Calculated properties

| crystal | space group | system | method | remark | result |
|---|---|---|---|---|---|
| clean (100)-oriented TiN surface | - | reaction MoF6 → MoF5* + F* at a full inhibitor layer of acetylacetone (enol) (bound by Hacac → C5H7O2* + ½ H2; 3.4 per nm²), less one molecule per cell,, 1.78 nm² cell | optB88-vdW//r2SCAN+rVV10 | not checked against measurements; its electronic state is in doubt; other bonds change too | E_TS relative to the separated reactants -3.54 eV; barrier height measured from the adsorbed state 0.15 eV; shift of the transition-state energy by the inhibitor, inhibited less uninhibited surface, each at its best site 0.42 eV |
| zircon-type hafnium silicate | - | O vacancy, net spin 0 μB at charge +2 and 1 μB at charge +1 | DFT-HSE06 | one charge is never the lowest (negative U) | (+1/+2) defect level above the top of the valence band 3.65 eV; (+1/+2) defect level below the bottom of the conduction band 3.59 eV |
| bare a-HfO₂ | - | ligand transfer O* + COF2 → O-COF* + F*, which hands F to a top Hf atom (originally bonded to 5 O), 1.19 nm² cell | RPBE//r2SCAN+rVV10 | not checked against measurements; one patch of a glass that a learned potential made | ΔE_ads before reaction (negative if bound) -0.95 eV; energy change from the separated reactants to the product -2.00 eV; ΔE_rxn (separated reactants → product, most favourable site found) -2.31 eV |
| amorphous Ga₂O₃ (a-Ga₂O₃) | - | O atom (bonded to 3 Ga; 2.45 Å from the defect) at interstitial H (charge -1; as H on metal; nearest metals Ga at 1.6 Å, Ga at 1.7 Å, Ga at 2.5 Å, Ga at 2.6 Å and Ga at 3.2 Å) | DFT-r2SCAN | not checked against measurements; a learned potential made the glass; usually not the lowest form at this charge; without the cell's charged background, about 0.2 eV higher per unit of positive charge; with the core hole its sign may differ | initial-state O 1s core-level binding energy shift relative to the O average in the defect-free film 0.18 eV; initial-state chemical shift of the O 1s XPS binding energy from the same atom's defect-free value -0.35 eV |
| interstitial H in a non-crystalline In-Ga-Zn mixed oxide (In:Ga:Zn = 2:3:1 by moles of metal) | - | charge -1, with H bonded to Ga at 1.67 Å, In at 1.88 Å, and 2.36 Å from the nearest O | DFT-r2SCAN | a learned potential made the glass; this method's wavenumbers just missed their lab check | top harmonic frequency among the H vibrations 1670 cm^-1; Bader charge of H -0.46 e |
| α-Al2O3 | R-3c | Rh on Al's site, neutral, averaged over directions | PBEsol (partly with r2SCAN force constants) + T-matrix and Boltzmann transport | the same calculation in r2SCAN missed its lab check | lattice heat conductivity for 1 × 10¹⁷ defects per cubic centimetre at 300 K 36.5 W/m-K; 300 K lattice thermal conductivity at a defect density of 1E18 cm-3 36.3 W/m-K; κ_ph (T = 300 K, n_def = 1 × 10¹⁹ cm⁻³) 35.4 W/m-K; lattice thermal conductivity κ_L (300 K, 1e20 defects/cm³) 29.3 W/m-K; phonon thermal conductivity at 300 K and a defect density of 1 × 10²¹ cm⁻³ 15.8 W/m-K |
| monoclinic HfO₂ (P21/c) alloyed with Zr at 25% of the metal sites | - | stress-free, one quasi-random Hf24Zr8O64 cell | r2SCAN+rVV10 | not checked against measurements | ε_∞ (mean) 4.66 |
| amorphous In₂O₃ (a-In₂O₃) | - | O atom (bonded to 4 In at 2.09 to 2.18 Å), defect-free, quenched sample 4 | r2SCAN with semicore states | such values missed their lab check; a learned potential made the glass | ¹⁷O QCC (C_Q) -2.14 MHz |
| the gas-phase ion-pair formation e⁻ + AsH(NHMe)2 → As(NHMe)2⁺ + H⁻ + e⁻ | - | - | B2GP-PLYP-D3(BJ)//ωB97X-D3(BJ) | not checked against measurements | thermodynamic threshold energy at 0 K 8.15 eV |
| low-density amorphous InGaZnO₄ (5.53 g/cm³) | - | In atom (bonded to 5 O; 3.40 Å from the defect) at interstitial H (charge -1; as H on metal; nearest metals Zn at 1.6 Å, Zn at 2.0 Å, Zn at 2.6 Å, Ga at 3.1 Å and Ga at 3.2 Å) | DFT-r2SCAN | such values missed their lab check, which had only other elements; a learned potential made the glass; usually not the lowest form at this charge | C_Q(¹¹⁵In) 118 MHz; asymmetry η_Q of the quadrupole coupling tensor 0.70 |
| amorphous In-Ga-Zn-O (In:Ga:Zn = 2:2:1) | - | Ga atom (bonded to 4 O at 1.79 to 1.88 Å), defect-free, quenched sample 1 | HSE06 on r2SCAN geometries | such values missed their lab check; a learned potential made the glass | ⁷¹Ga QCC (C_Q) -25.1 MHz |
| gaseous B(vinyl)2⁻ | - | triplet, anion of: divinylboron | r2SCAN-D4//ωB97X-D3(BJ) | the singlet is spin-contaminated, so the true gap is probably about twice this | singlet energy relative to the triplet (without ZPE) 0.08 eV |
| the gas-phase dissociative ionization e⁻ + IrCp(C2H4) → IrCp⁺ + C2H4 + 2 e⁻ | - | - | PBE0-D3(BJ)//ωB97X-D3(BJ) | not checked against measurements | thermodynamic threshold energy at 0 K 9.46 eV |
| (0001) face of beta-Si₃N₄ bearing 6.0 OH and 6.0 NH species per square nanometre | - | N atom (in C8H25HfN4; bonded to 2 C and Hf; one of 3 alike) of reacted Hf(NMe2)4 (turned into C8H25HfN4 (with H from the slab, on O)), coverage 0.67 per nm² | HSE06 ΔSCF on r2SCAN+rVV10 geometries | not checked against measurements; the surface is metastable, as it has a lower form; other products may be lower | N 1s core-level shift with respect to N bound to 2 C and Hf in gas-phase Hf(NMe2)4 -0.11 eV |
| 3C-silicon carbide | - | silicon vacancies, charge +2, no free-carrier scattering | PBEsol (partly with r2SCAN force constants) + T-matrix and Boltzmann transport | the same calculation in r2SCAN missed its lab check on dopants that give free carriers; the defect's scattering is probably a little low; may not be converged in the phonon mesh; the change in the bonds probably reaches beyond the atoms calculated; rough, as its electronic state depends on the k-points; a lower structure may have been missed; this charge state may not be the stable one; sensitive to a small gap between the defect's levels | defect concentration at which κ_latt(300 K) is 10% below its defect-free value 2.9e+18 per cm³; defect concentration at which κ_latt(300 K) is 50% below its defect-free value 4e+19 per cm³ |
| NH₃* → NH₂* + H* on Cp-precovered Rh(111) (1.3 Cp/nm²) | - | 1.57 nm² cell | r2SCAN+rVV10//rev-vdW-DF2 | not checked against measurements; the slab's lower magnetic state isn't used | surface reaction energy ΔE, each adsorbate in its own cell -0.03 eV |
| c-silicon | - | substitutional N complexed with substitutional Pt, charge 0, spin 1/2, about C1 symmetry, nucleus: Si with 4 Si at 2.35 to 2.36 Å, 5.98 Å from the atom with the most spin | DD-PBE0 on HSE06 geometries | this charge is never the stable one | spin density integrated over the atom's Voronoi cell 0.031 electrons |
| [11̄00]-tilt symmetric grain boundary on (112̄2) in hcp-Os | - | - | DFT-r2SCAN | this method missed its lab check | excess energy of the grain boundary per unit area 0.894 J m⁻²; interfacial excess volume per unit area 0.14 Å |
| amorphous In-Ga-Zn-O (In:Ga:Zn = 2:1:2) | - | O atom (bonded to 1 Ga and 2 Zn; to 1 Ga and 3 Zn without the defect; 3.24 Å from the defect) at interstitial H (charge -1; as H on metal; nearest metals Zn at 1.6 Å, In at 2.1 Å, Zn at 2.5 Å, Ga at 2.5 Å and Zn at 3.2 Å) | LAK on r2SCAN geometries | such values missed their lab check; a learned potential made the glass; usually not the lowest form at this charge; includes a lasting rearrangement of the glass | ¹⁷O QCC (C_Q) 3.95 MHz |
| gas-phase dissociative electron attachment e⁻ + HfCpH3 → HfH3⁻ + Cp | - | - | r2SCAN-D4//ωB97X-D3(BJ) | not checked against measurements; a ground state's spin is unsure | thermodynamic threshold energy at 0 K 4.17 eV |
| F-covered Al(110) at a coverage of 4.4 F atoms/nm², starting from the clean surface | - | removal of one surface atom as AlF3(g), 0.90 nm² cell | RPBE//r2SCAN+rVV10 | not checked against measurements; a rebuilt layer, which a real surface needn't reach; an upper bound | ΔE_removal at the most favorable site found, with any ligands drawn from the surface 1.45 eV |
| MoOCl₄ adsorbed on hydroxylated m-ZrO₂(1̄11), 4.5 bridging OH nm⁻² | - | coverage 0.75 per nm², intact | RPBE-D3//r2SCAN+rVV10 | not checked against measurements; a bond of the surface opens | adsorption energy, defined as E(adsorbate/surface) − E(surface) − E(free adsorbate) -1.80 eV |
| SiOCH, modeled as methylated amorphous SiO₂ with 2.8 Si-CH₃ and 1.4 OH per nm² | - | full inhibitor layer of trimethoxy(propyl)silane (bound by Si(nPr)(OMe)3 + H* → SiC5H13O2* + CH4O), 1.45 nm² cell, 0.7 molecules per nm² | r2SCAN+rVV10 | another form might fill its gaps; one patch of a glass that a learned potential made; the slab may have a lower form; this layer may not form | fraction of the surface shadowed by the molecules' van der Waals spheres 0.32; maximum opening diameter 8.2 Å; mean thickness of the molecular layer, from the surface to each molecule's top atom 3.7 Å |
| Mo(PF₂)₂(PF₃)* dissociation into Mo(PF₂)(PF₃)* and PF₂* on Mo(110) | - | - | harmonic transition-state theory on RPBE//rev-vdW-DF2 | a ligand is bound by another atom than usual; further bonds break past the saddle | log₁₀ of the forward rate constant k_f (s⁻¹) at 200 °C 6.4; log₁₀ of the forward rate constant k_f (s⁻¹) at 300 °C 7.5; log₁₀ of the forward rate constant k_f (s⁻¹) at 400 °C 8.3 |